Simulation summary

Within DFT-r2SCAN, monoclinic LiLu$_2$IrO$_6$ (lithium lutetium iridium oxide) (P2$_1$/c, #14) is found to have a nearest neighbours (Ir–O) of 1.93 Å, a nearest neighbours (Li–O) of 2.04 Å and a nearest neighbours (Lu–O) of 2.17 Å. Within DFT-r2SCAN, cubic Sr$_2$PdPt intermetallic (Fm$\bar{3}$m, #225) is found to have a nearest neighbours (Sr–Pd) of 3.18 Å and a nearest neighbours (Sr–Pt) of 3.18 Å. triclinic C$_{17}$H$_{12}$FN$_3$OS$_2$ (P$\bar{1}$, #2) was studied in r2SCAN+rVV10, where its volume equals 10.1 Å³/atom. BaMgAu4Ga2 (R-3m) was studied in DFT-r2SCAN, where its calculated band gap with spin-orbit coupling equals 0.00 eV. orthorhombic CsK$_2$Sn$_2$Cl$_7$ (cesium potassium tin chloride) (Imm2, #44) was studied in DFT-HSE06, where its calculated least direct gap equals 2.84 eV, its calculated band gap with spin-orbit coupling equals 2.73 eV and its calculated least direct gap with spin-orbit coupling equals 2.73 eV. Within DFT-r2SCAN, trigonal RhNpRuO$_6$ (rhodium neptunium ruthenium oxide) (P$\bar{3}$1c, #163) is found to have a volume of 11.4 Å³/atom. tetragonal Cu$_2$AuZn intermetallic (P4/mmm, #123) was studied in DFT-r2SCAN, where its resistivity times mean free path along worst axis equals 8.33 ×10⁻¹⁶ Ω m². Within DFT-r2SCAN, monoclinic TaVGe$_4$ (tantalum vanadium germanide) (C2/m, #12) is found to have a states at the Fermi level of 0.33 per eV per atom. orthorhombic AlH$_3$ (aluminum hydride) (Cmcm, #63) was studied in DFT-r2SCAN, where its electron density of states mass equals 1.6 m_e, its effective density of conduction states at 300 K equals 4.9e+19 per cm³, its distance to the next conduction band equals 1.26 eV, its hole mass equals 1.1 m_e, its hole density of states mass equals 1.4 m_e and its effective density of valence states at 300 K equals 4.2e+19 per cm³. Within r2SCAN+U, ErFe3(BO3)4 (#155) is found to have a bulk modulus of 184 GPa. orthorhombic Sc$_4$PCl$_6$ (Pbam, #55) was studied in r2SCAN+rVV10, where its nearest neighbours (Sc–P) equals 2.46 Å and its nearest neighbours (Sc–Cl) equals 2.58 Å. Y2RuGa6 (P-3m1) was studied in DFT-r2SCAN, where its mean interband ε2 from 800 to 2500 nm equals 46.